compound & method & remark & result \\
\hline
the gas-phase reaction AlCl2F → AlClF + Cl & a collision-limit estimate on ωB97M-V//PBE0-D3(BJ) with Lindemann falloff & not checked against measurements & decadic logarithm of the maximum rate coefficient in s⁻¹ at 300 °C in 100 Pa of N$_2$ -30.7 \\
elementary step AlCl2* + CuCl* → AlCl3* + Cu* on Al-terminated θ-CuAl2(001) & harmonic transition-state theory on r²SCAN+rVV10//rev-vdW-DF2 & the same calculation in rev-vdW-DF2 missed its lab check on barriers; the surface itself rearranges; a lower minimum than the products' lies just after the saddle & log10 of the reverse rate coefficient in s⁻¹ per surface site at 300 °C, for unit coverages of the reacting species 8.7 \\